Simulation summary

Ge dangling bond (backed by three O) with added O near the interface of GeO2 on Ge(001), 3.6 angstroms inside the GeO₂ (amorphous) from interface 2 by HSE06 hybrid DFT (remark: one site in one model; a nearby site is lower; a lower state of another sort isn't counted; the site was built around H, so may be tight; a lower structure may be missing; the passivant also bonds to other atoms; its rebonding leaves an atom further out short of a bond; not checked against measurements) → passivation reaction energy (negative if exothermic) exchanging atoms with O2 molecules (Fermi level at mid-gap of Ge) -2.43 eV, passivation reaction energy (negative if exothermic) from H2O, releasing H2 (Fermi level at mid-gap of Ge) 0.18 eV
S vacancy with added O near the interface of amorphous Al₂O₃ on monolayer MoS₂, distance to interface 1 = 1.5 Å, in 1L-MoS₂ by HSE06+D3(BJ) (remark: one site in one model; not checked against measurements) → passivation reaction energy (negative if exothermic) exchanging atoms with O2 molecules (Fermi level at mid-gap of monolayer MoS2) -4.16 eV, passivation reaction energy (negative if exothermic) from H2O, releasing H2 (Fermi level at mid-gap of monolayer MoS2) -1.55 eV